Computed values

r2SCAN run on SrY2Ge4O12 [#125], neutral vacancy on the strontium sublattice (VSr), Sr-rich chemical potentials finished: formation energy = 12.35 eV
r2SCAN run on NbRh4Zn5 [#65] finished: shear modulus = 73 GPa, Young's modulus = 192 GPa
r²SCAN+rVV10 run on Er6PdCl10 [#2] (remark: 4f moments left out) finished: magnetic moment = 0.00 μB/atom
r²SCAN+rVV10 run on HgIn6Te4 [#2] finished: volume = 30.4 Å³/atom
r²SCAN+rVV10 run on Hf4Nb4TlSi8Sb4Te4 [Cmmm] finished: computed band gap = 0.00 eV
r2SCAN run on InZr2SiS2 [P-3m1] finished: formation energy = -1.10 eV/atom
learned potential, on a structure that it relaxed and DFT didn't run on manganese arsenide(100) surface [#225], slab: large finished: adsorption energy of O by a learned potential, on a structure that it relaxed and DFT didn't = 0.68 eV
G₀W₀@r²SCAN run on In2O3 [P-3] finished: computed band gap by G0W0 = 2.68 eV [lab value: In2O3 (bixbyite): optical gap 3.7 eV (onset of strong direct absorption, not the fundamental gap, optical absorption)]